Task: estimate the r2SCAN meta-GGA result for VFe2Rh in I4/mmm, tetragonal (remark: doubtful).
Answer: magnetic moment 1.08 μB/atom

Q: What does r2SCAN+D3(BJ) give for NaAlVO4 in I-4, tetragonal?
A: The magnetic moment is 0.14 μB/atom.